Calculated properties

Task: estimate the AFQMC result for Ba3BeN2S in #123.
Answer: crystal binding energy relative to isolated atoms 4.257 eV atom⁻¹

Task: estimate the OFR2 result for Hf2CS in #166.
Answer: near-Fermi-level density of states (DOS, window half-width ≈ 0.2 eV) 0.309 states/eV per atom and mean magnitude of the group velocity on the Fermi surface 4.058 10⁵ m/s

Q: What does r2SCAN give for La2CuGa in #25?
A: The electron-phonon mass enhancement parameter λ is 0.954 and the conduction-electron mean free path at 300 K is 1.595 nm.

Q: What does PBEsol give for PbGa2S2Se2 in #66?
A: The lowest zone-centre optic mode frequency (negative when imaginary) is 26.56 cm^-1, the mean electronic dielectric constant ε∞ is 9.002 and the zero-frequency electronic refractive index (directional average) is 3.000.

Task: estimate the PBEsol result for Zn2ScAl3O8 in #166.
Answer: ΘD (elastic) 698.9 K

Q: What does MACE-MPA-0 (machine-learned potential) give for LaScNi2Ga2 in #164?
A: The G_Hill is 32.77 GPa, the VRH Young's modulus is 85.71 GPa, the elastic modulus C11 is 144.7 GPa, the elastic modulus C12 is 67.03 GPa, the elastic modulus C13 is 36.42 GPa and the elastic modulus C33 is 113.2 GPa.

Q: What does HSE12s give for W3Rh2Pt in #123?
A: The V/N is 14.6 Å³ per atom.

Task: estimate the HSE06 result for TlHgRhI6 in #149.
Answer: calculated band gap Eg 1.68 eV